crystal; space group; system; functional; remark; result; measured
AlAuHfNi(10-10); P-3m1, no. 164; 11.0 Å thick layer; WC; -; work function 3.73 eV; -
Sn3Ge2Si7; Cm; -; r²SCAN; doubtful: the average over energy may be far from the value at the Fermi level itself, and can even change the other way; electronic DOS in a window of about ±0.4 eV centered on the Fermi energy 0.080 states/eV per atom; -
Cu8ScSn3; P3m1, no. 156; neutral copper monovacancy (V_Cu) (site 3 of 4), 36-site supercell; GGA-PBEsol; -; electronic DOS in a window of about ±0.4 eV centered on the Fermi energy 0.379 states/eV per atom; -
As8Ga5In3; P1, no. 1; neutral arsenic monovacancy (V_As) (site 8 of 8), supercell size: 32 atoms, reference: pure elements; SG4; doubtful: it includes the strain energy of another functional's geometry; E_f 2.52 eV; -
FLiNiO4S; P-1, no. 2; neutral oxygen monovacancy (V_O) (site 1 of 4), 32-site supercell; GGA-PBEsol; -; "total spin magnetic moment of the cell 0.000 μB; maximum atom-resolved spin moment 1.602 μB"; -
In2S3; I41/amd; -; HSE; -; formation energy from the elements -0.68 eV per atom; formation enthalpy -355.6 kJ/mol, or -0.7371 eV/atom (298 K)
Sc4CSb2; I4/mmm; -; GGA-PBEsol; -; electronic DOS in a window of about ±0.4 eV centered on the Fermi energy 0.735 states/eV per atom; -
TiSnPtS6; R3; sheet, 3 layers; r2SCAN+D3(BJ); doubtful: the cells may differ in a second way, such as a distortion that only some of them made, so their differences needn't come from the stated change; ionisation energy 6.74 eV; -
Ir2Ni; I4/mmm; -; HSE; -; electronic DOS in a window of about ±0.4 eV centered on the Fermi energy 0.623 states/eV per atom; -
Br6LiNaPb2; R3, no. 146; -; GGA-PBEsol; -; volume 30.7 Å³/atom; -
Co4Cr; C2/m, no. 12; neutral cobalt monovacancy (V_Co), 30-site supercell; r²SCAN; doubtful: the cells may be in different spin or electronic states, so their differences needn't come from the stated change; "average outward displacement of the defect's nearest neighbors -0.017 angstrom; maximum host-atom displacement Δr_max 0.143 angstrom"; -
BrCs4F2H; Pmmm, no. 47; -; PET-MAD-S 1.6 (machine-learned potential); -; formation energy from the elements -1.95 eV per atom; -
Co3Fe2Ni2; Cm, no. 8; -; TM; -; magnetization M 1.62 Bohr magnetons per atom; -
cubic copper chromite; -; neutral chromium-on-copper antisite defect (Cr_Cu), 28-site supercell; r²SCAN; -; "electronic DOS in a window of about ±0.4 eV centered on the Fermi energy 0.417 states/eV per atom; spin polarization near the Fermi level 98.84 %; total spin magnetic moment of the cell 25 μB; maximum atom-resolved spin moment 2.530 μB"; -
Cs2NaNbOF5; I4mm; V substituting for Nb, 1 in 4; GGA-PBEsol; doubtful: the run may have ended in a false, metastable or unconverged electronic or spin state; "spin polarization near the Fermi level 59.98 %; total spin magnetic moment of the cell 2.15 μB"; -
TiW2(001); I4/mmm, no. 139; 9.5 Å thick layer; GGA-PBEsol; -; work function 4.17 eV; -